Simulation summary

Calculations on Y2CuSn (space group P21/m) with r2SCAN yield an atomic volume of 24.8 A^3/atom.